Calculated properties

[classical Monte Carlo in a field (on HSE06's couplings and r2SCAN+U's moments)] Mn2Sc2O7 [Fd-3m]: maximum volumetric magnetic entropy change for a field change of 5 T = 59.7 mJ/(cm³ K), ΔS_max magnitude (0–5 T) = 12.7 J/(kg K)